At the r2SCAN level, CdAsP [C2] (using the CdSbP cell parameters) shows a mean distance to the nearest neighbour of 2.438 Å and a mean distance from the As site to its 4 nearest neighbours of 2.630 Å.

At the r2SCAN level, InCoRe [I4mm] shows a volume of 14.9 Å³/atom.

At the B3LYP level, ordered GeSe₀.₅Te₀.₅ [Cm] shows a calculated band gap of 1.35 eV.

At the PBEsol level, Ni₃Co [I4/mmm] shows a bulk modulus of 232 GPa.

According to PET-OMat-S (machine-learned potential), Ta7Mo [R-3m] has an elastic constant C44 of 40.26 GPa, a Poisson's ratio (Hill average) of 0.409, a longitudinal speed of sound in a polycrystal of 3.907 km/s, a transverse speed of sound in a polycrystal of 1.536 km/s and an elastic Debye temperature of 198.0 K.

According to PBEsol, VSc₂AsO₈ [I4̄] (+2% [001] uniaxial strain) has an energy relative to the unstrained cell of 2.066 meV/atom and a uniaxial stress, positive in tension of 3.451 GPa.

According to rev-vdW-DF2, ruthenium(III) iodide [P6₃/mcm] has a density of states within about 0.2 eV of the Fermi level of 0.960 states/eV per atom.

At the BLYP level, AlPt₂Y [P6₃/mmc] shows a formation energy of -1.31 eV/atom.